Formula; Space group; System; Method; Remark; Result
elemental ruthenium; No. 194; free-standing (11-20) nanofilm (thickness 0.68 nm), 5-atomic-layer slab, ordered F adsorption on the top side at a coverage of 5 × 10¹⁴ atoms/cm², conduction along [0001] at 300 K; RPBE on rescaled r²SCAN geometries; "not checked against measurements; functionals differ widely on its moments"; "ballistic Landauer conductance per unit width at μ − E_F = -0.2 eV 8.66 G₀/nm; ballistic Landauer conductance per unit width at μ − E_F = -0.1 eV 8.23 G₀/nm; ballistic Landauer conductance per unit width at μ − E_F = +0.1 eV 7.92 G₀/nm; ballistic Landauer conductance per unit width at μ − E_F = +0.2 eV 8.35 G₀/nm"
amorphous In-Ga-Zn oxide (In:Ga:Zn = 10:1:1); -; "O atom (neighbours Ga at 1.93 Å (which has 4 O), In at 2.10 Å (4 O), In at 2.26 Å (5 O), In at 2.29 Å (4 O); 5.27 Å from the defect) at an O vacancy holding one H (charge 0; as H on metal; the missing O was bonded to 2 In and 1 Ga; nearest metals Ga at 2.1 Å, In at 2.4 Å, In at 2.8 Å, In at 3.2 Å and In at 3.5 Å)"; r²SCAN; "a learned potential made the glass; it may ionize in a larger cell; this form is never the stable one in HSE06"; "integrated s spin density within the atom's PAW sphere 0.010 electrons; atomic p spin population (PAW sphere) 0.049 electrons"
reaction Ta(NH3)Cp2* → Ta(NH2)Cp2* + H* on N-terminated ε-TaN(10-11); -; -; rev-vdW-DF2; this method puts whole depositions too far uphill; reaction energy for separately adsorbed reactants and products -1.17 eV
surface reaction AlBr2I* → AlBrI* + Br* on aluminum-terminated D023-ZrAl3(110); -; -; r²SCAN+rVV10//rev-vdW-DF2; the same calculation in rev-vdW-DF2 missed its lab check; "activation energy from the adsorbed reactant 0.04 eV; transition-state energy relative to the gas-phase reactant -2.53 eV"
a free-standing (110) film of 12 cation layers cut from anatase (I41/amd) TiO2; -; with 1 HF taken up on each face per 25 Å² cell; r²SCAN+rVV10; not checked against measurements; "effective coordination number in cation layer 1 from the surface, averaged over both faces 4.6; effective coordination number in cation layer 2 from the surface, averaged over both faces 5.75; effective coordination number in cation layer 3 from the surface, averaged over both faces 5.9; effective coordination number in cation layer 4 from the surface, averaged over both faces 5.9; effective coordination number in cation layer 5 from the surface, averaged over both faces 6.0; effective coordination number in cation layer 6 from the surface, averaged over both faces 6.0"
acid dissociation [Hf(C2H3O2)2(OH)2(H2O)2] ⇌ [Hf(C2H3O2)2(OH)3(H2O)]⁻ + H⁺ in water; -; ligand, in any protonation state: acetate; ωB97M-V/SMD//B3LYP-D4 with no outer waters and a literature proton hydration energy; "this method missed its lab check; the method's mean absolute error on like measurements is 4.1 log units"; "pKa (25 °C) 4.9; standard molar Gibbs energy of reaction at 25 °C 27.9 kJ/mol"
sapphire (aluminum(III) oxide); -; Cr(Al), charge +1, spin 1, about C1 symmetry, nucleus: O with 1 Cr at 1.85 Å and 3 Al at 1.89 to 2.03 Å, 1.85 Å from the atom with the most spin; DD-PBE0 on HSE06 geometries; -; "¹⁷O isotropic hyperfine coupling constant 2.99 MHz; anisotropic ¹⁷O hyperfine coupling constant b (A∥ = a + 2b) -3.24 MHz; oxygen-17 quadrupole coupling constant (QCC) -3.01 MHz; net spin within the atom's Voronoi cell 0.007 electrons"
hafnium zirconate; No. 7; (Ta(Hf)–Al(Zr)) defect complex, polar orthorhombic phase, Hf and Zr in alternate (001) planes, charge +1, spin 1/2, about C1 symmetry, nucleus: Zr with 7 O at 2.04 to 2.48 Å, 2.48 Å from the atom with the most spin; DD-PBE0 on HSE06 geometries; "not checked against measurements; a lower, rearranged state exists"; quadrupolar coupling constant of ⁹¹Zr -38.2 MHz
amorphous In-Ga oxide (In:Ga = 1:2); -; "O atom (bonded to 1 In and 3 Ga; 3.38 Å from the defect) at an O vacancy (charge +2; the missing O was bonded to 2 In and 2 Ga; nearest metals In at 2.0 Å, Ga at 2.3 Å, Ga at 2.4 Å, In at 2.5 Å and In at 3.5 Å)"; HSE06 on r²SCAN geometries; "such values missed their lab check; a learned potential made the glass"; C_Q(¹⁷O) 1.62 MHz
Aurivillius-phase SrBi2Ta2O9; Cmc21; Ir on Ta's site; r²SCAN; the spin is unsure; "N_unpaired (q = +4) 0.0; N_unpaired (q = +3) 1; N_unpaired (q = +2) 2; N_unpaired (q = +1) 3; N_unpaired (q = 0) 2; N_unpaired (q = -1) 1"
alpha-quartz silicon(IV) oxide; -; (H(i)–C(Si)) defect complex, μ_tot(q = 0) = 1 μB, μ_tot(q = -1) = 0 μB, q = -1 in a metastable atomic configuration; HSE06 + one-dimensional multiphonon theory; "it has rearranged away from the named sites; one charge is never the lowest (negative U); such values missed their lab check badly, and real capture can be far faster"; "direct MPE electron capture cross section at 300 K (initial charge 0) 3.5e-14 cm²; direct MPE electron capture cross section at 150 K (initial charge 0) 4.9e-14 cm²; direct MPE electron capture cross section at 450 K (initial charge 0) 2.8e-14 cm²; direct multiphonon rate coefficient for electron capture at T = 300 K into the defect with initial charge q = 0 5.8e-07 cm³/s; local Arrhenius activation energy of the electron-capture cross-section σ_n at about 300 K, trap charge 0 before capture -0.01 eV"
elementary step WBr5* → WBr4* + Br* on the Si termination of tetragonal WSi2(112) at 5.6 nm⁻² I precoverage; -; supercell area of 1.24 nm²; optB88-vdW//rev-vdW-DF2; "the same calculation in rev-vdW-DF2 missed its lab check on clean surfaces' barriers; the layer has a lower arrangement that the search missed; the surface itself rearranges; the layer rearranges into a higher form than its reference, and a lower one may exist; may include a further rebuilding of the surface; any barrier to entering the layer is left out"; transition-state energy relative to the gas-phase reactant -0.33 eV